Simulation summary

* alpha-V2O5 (Pmmn): revTPSS formation energy from the elements -2.23 eV/atom; vs experiment: formation enthalpy = -1559 kJ/mol (298 K)
* LiYbW$_2$O$_8$ (No. 13): r2SCAN+rVV10 formation energy from the elements -2.69 eV/atom
* chalcopyrite AgGaSe2 (I-42d): PBE formation energy from the elements -0.45 eV/atom; vs experiment: formation enthalpy = -239.4 kJ/mol, or -0.6203 eV/atom (298 K, EMF)
* L12-ordered CrPt$_3$: HSE06 formation energy from the elements -0.34 eV/atom
* C40 CrSi$_2$: PBE formation energy from the elements -0.35 eV/atom; vs experiment: formation enthalpy = -23.1 kcal/mol (298 K)
* Zr$_2$InC MAX phase: optB86b-vdW formation energy from the elements -0.78 eV/atom
* chalcopyrite ZnGeAs$_2$ (No. 122): r2SCAN-L formation energy from the elements -0.20 eV/atom; vs experiment: formation enthalpy = -73.2 kJ/mol
* fluorite-type SrCl$_2$: HSE06 formation energy from the elements -2.67 eV/atom; vs experiment: formation enthalpy = -828.9 kJ/mol (cubic, 298 K)